First-principles data

Q: What does a mean-field microkinetic model on RPBE//rev-vdW-DF2 (worse than guessing on published processes) give for thermal ALD of Rh on Rh(211) using Rh(acac)3 and SiH4 (doses: 10 Pa for 2 s then 100 Pa for 10 s, with 5 s purges, acac: acetylacetonate) (remark: this model missed its lab check; every site acts as a step edge in the model; the model has no sink for the precursor's carbon, so any that stays limits growth; saturation is unsure, as dense layers rebuild the surface; no growth of Rh, with solid RhSi favoured; that may be false, as this functional puts deposition too far uphill)?
A: The net growth per cycle (GPC) of Rh at 100 °C is 0.00 atoms/nm².